First-principles data

1. InTaF6 (P2/c): r²SCAN percentage area of the main crystallographic form in the equilibrium habit 31 %, Wulff shape flatness 1.01, elongation of the Wulff polyhedron 1.13, formation energy of a 5 nm nanoparticle -3.122 eV atom⁻¹
2. Sc5SiSe4 (#87): r2SCAN+rVV10 (remark: 84% if the elements aren't told apart) percentage area of the main crystallographic form in the equilibrium habit 49 %
3. CsKLa2Th2Ti2O12 (#51): r²SCAN percentage area of the main crystallographic form in the equilibrium habit 86 %, elongation of the Wulff polyhedron 1
4. LiHo3Se4 (#139): r²SCAN (remark: 100% if the elements aren't told apart) percentage area of the main crystallographic form in the equilibrium habit 67 %
5. Ti19Ge2S36 (P-3m1): r²SCAN percentage area of the main crystallographic form in the equilibrium habit 74 %, Wulff shape flatness 6.65, elongation of the Wulff polyhedron 1, formation energy of a 5 nm nanoparticle -1.412 eV atom⁻¹
6. RbZr4N5 (#166): r²SCAN percentage area of the main crystallographic form in the equilibrium habit 59 %, elongation of the Wulff polyhedron 1, Wulff shape sphericity Ψ 0.67, formation energy of a 5 nm nanoparticle -1.560 eV atom⁻¹
7. K2In3Sn2B4N4 (P-6m2): r²SCAN percentage area of the main crystallographic form in the equilibrium habit 93 %, elongation of the Wulff polyhedron 1
8. CsSc3O5 (#187): r²SCAN percentage area of the main crystallographic form in the equilibrium habit 67 %, elongation of the Wulff polyhedron 1, Wulff shape sphericity Ψ 0.69, formation energy of a 5 nm nanoparticle -3.249 eV atom⁻¹
9. CaFeO4 (#141): r²SCAN percentage area of the main crystallographic form in the equilibrium habit 72 %, Wulff shape flatness 1
10. Bi2Zr5O13 (#14): r²SCAN percentage area of the main crystallographic form in the equilibrium habit 65 %, Wulff shape flatness 3.37, elongation of the Wulff polyhedron 1.1, Wulff shape sphericity Ψ 0.69, formation energy of a 5 nm nanoparticle -3.009 eV atom⁻¹
11. Rb5Ti12N18 (#10): r²SCAN (remark: with most of the surface rearranged) percentage area of the main crystallographic form in the equilibrium habit 36 %, Wulff shape sphericity Ψ 0.83
12. CsLi2Sb (R-3m): r2SCAN+rVV10 percentage area of the main crystallographic form in the equilibrium habit 71 %, Wulff shape flatness 4.88, elongation of the Wulff polyhedron 1, formation energy of a 5 nm nanoparticle -0.575 eV atom⁻¹